Calculated properties

Calculations on Hf<sub>2</sub>Ta<sub>2</sub>V<sub>3</sub>C<sub>7</sub> (R-3m, #166) with BLYP yield a density of states within about 0.4 eV of the Fermi energy of 0.438 states/eV per atom. Calculations on MnFe (P-3m1, #164) with MGGAC yield a density of states within about 0.4 eV of the Fermi energy of 1.027 states/eV per atom. Calculations on a neutral S vacancy (next to 2 Cd and 4 Sn) in Cd4SnS5 (I4/mmm) (50-atom cell) with r2SCAN yield a density of states within about 0.4 eV of the Fermi energy of 0.101 states/eV per atom. With optB88-vdW, we obtain for Ba8Sb5Te (I-4) a density of states within about 0.4 eV of the Fermi energy of 0.724 states/eV per atom. Calculations on Ti<sub>Al</sub><sup>×</sup> (5-fold site) in Ti<sub>2</sub>CoCu<sub>3</sub>Al<sub>2</sub> (Pm, #6) (supercell size: 32 atoms) with HISS yield a density of states within about 0.4 eV of the Fermi energy of 0.409 states/eV per atom. Calculations on Si<sub>B</sub> in In<sub>2</sub>BNP<sub>2</sub> (P3m1, #156) (1 out of 4) with LDA yield a density of states within about 0.4 eV of the Fermi energy of 0.174 states/eV per atom. With r2SCAN, we obtain for Pb substituting for Sn (4-fold site) in La2Rh4GaSn3 (C222) (1 in 9) a density of states within about 0.4 eV of the Fermi energy of 0.664 states/eV per atom. With r2SCAN, we obtain for a neutral Ba vacancy (18-fold site) in Ba3Hg10In (C2/m) (28-atom cell) a density of states within about 0.4 eV of the Fermi energy of 0.473 states/eV per atom.